Calculated properties

TiMn3RuP4 (space group C2/m, monoclinic) by r2SCAN+rVV10 -> net spin moment 0.02 μB/atom
AgInGe2As4 (space group I-4) by r2SCAN+rVV10 -> bulk modulus B 66 GPa
ZnBe2Se3 (space group P4_2/mmc, tetragonal) by r2SCAN+rVV10 -> mean atomic volume 18.9 Å³ per atom
MgNiFeRuO6 (space group R3) by r2SCAN+U -> shear modulus 87 GPa, Young modulus 226 GPa
scandium orthoaluminate perovskite (space group Pnma, orthorhombic) by DFT (r2SCAN) -> bulk modulus B 229 GPa; vs observed: bulk modulus 232 GPa (orthorhombic perovskite, 298 K)
dzharkenite (iron diselenide), (221)-oriented surface, ISPIN = 1 by r2SCAN+rVV10 -> surface energy γ 1.44 J m⁻²
ZnFeAuSe3 (space group Pmn2_1, orthorhombic) by r2SCAN+rVV10 -> mean atomic volume 22.5 Å³ per atom
Ca2ZrO3 (space group I4/mmm) by DFT (r2SCAN) -> formation energy from the elements -2.90 eV/atom
Sn3SbAs (space group R3m, rhombohedral) by r2SCAN+rVV10 -> ρ_calc 6.76 g/cm3, decomposition energy (negative if stable) 31 meV atom⁻¹, E_coh 3.27 eV/atom, density of states at the Fermi level 0.31 per eV per atom
BaCuFeF6 (space group P2_1/c, monoclinic) by r2SCAN+U -> mean atomic volume 14.4 Å³ per atom
V2NiH6 (space group Cm, monoclinic), ISPIN = 1 by DFT (r2SCAN) -> formation energy from the elements -0.09 eV/atom
CsKAg4Te2Se (space group C2/m, monoclinic) by r2SCAN+rVV10 -> ρ_calc 6.04 g/cm3, decomposition energy (negative if stable) 20 meV atom⁻¹, E_coh 3.02 eV/atom
InW2N5 (space group Cmcm, orthorhombic) by DFT (r2SCAN) -> mean atomic volume 12.9 Å³ per atom
ScV6O8 (space group I-42m) by DFT (r2SCAN) -> largest local moment 1.97 μ_B, saturation magnetic polarisation J_s 0.00 T, spin polarization ratio at the Fermi energy (absolute value) 0.00 %, energy advantage of parallel spin alignment over the best alternative arrangement -301 meV per magnetic atom
B2 MnNi (space group Pm-3m, cubic) by DFT (r2SCAN) -> ρ_calc 7.58 g/cm3, decomposition energy (negative if stable) -65 meV atom⁻¹, E_coh 4.23 eV/atom, density of states at the Fermi level 0.51 per eV per atom
K10MgSc8GeS20 (space group P2/m, monoclinic) by r2SCANh -> ρ_calc 2.71 g/cm3, decomposition energy (negative if stable) 55 meV atom⁻¹